According to DFT (r2SCAN), H_i defect in amorphous In-Ga-Zn oxide, cation ratio In:Ga:Zn = 3:1:2 (168-atom sample no. 2, Fermi level at the conduction band minimum, against ½H2) (remark: a learned potential made the glass; not checked against measurements; includes a lasting rearrangement of the glass) has an energy of formation at the most favourable site as a hydroxyl group with two neighbouring trapped electrons (charge -1) of 0.45 eV.

At the HSE06 (relaxed in HSE06) level, O vacancy in amorphous In–Ga–Zn–O with a cation ratio In:Ga:Zn of 2:1:2 (161-atom sample no. 3, Fermi level at the conduction band minimum, against ½O2) (remark: a learned potential made the glass; not checked against measurements) shows a formation energy E^f[X^q] of the lowest-energy site, q = +2 of 2.02 eV and a formation energy E^f[X^q] of the lowest-energy site, q = 0 of 2.32 eV.

At the DFT (r2SCAN) level, hydrogen interstitial (H_i) in low-density amorphous InGaZnO$_4$, density 5.24 g/cc (168-atom sample no. 6, Fermi level at the conduction band minimum, against ½H2) (remark: a learned potential made the glass; not checked against measurements) shows an energy of formation at the most favourable site (charge -1, only the hydride included at -1) of 0.37 eV.

At the hybrid DFT (HSE06) level, interstitial H in amorphous In-Zn oxide (In:Zn = 1:3) (153-atom sample no. 7, Fermi level at the conduction band minimum, against ½H2) (remark: a learned potential made the glass; not checked against measurements) shows a formation energy E^f[X^q] of the lowest-energy site, q = +1 of -1.45 eV, an energy of formation at the most favourable site (charge -1, only the hydride included at -1) of 0.95 eV and an energy of formation at the most favourable site as a hydroxyl group with two neighbouring trapped electrons (charge -1) of 0.50 eV.